With HISS, we obtain for one added water molecule (whole or as two hydroxyls) in amorphous Ga-Zn oxide (Ga:Zn = 1:2) (Fermi level at the conduction band minimum, against water vapour) (remark: a learned potential made the glass; not checked against measurements, and a related check on crystals missed; without dispersion) a standard deviation over sites beside voids of the formation energy (charge 0, as two hydroxyls) of 0.41 eV and a standard deviation over sites beside voids of the formation energy (charge 0, as a whole molecule) of 0.31 eV. Calculations on one added water molecule, intact or split into two hydroxyls, in amorphous Ga-Zn oxide (Ga:Zn = 5:1) (Fermi level at the conduction band minimum, against water vapour) with HISS (remark: a learned potential made the glass; not checked against measurements, and a related check on crystals missed; without dispersion) yield a standard deviation over sites beside voids of the formation energy (charge 0, as two hydroxyls) of 0.39 eV and a standard deviation over sites beside voids of the formation energy (charge 0, as a whole molecule) of 0.49 eV.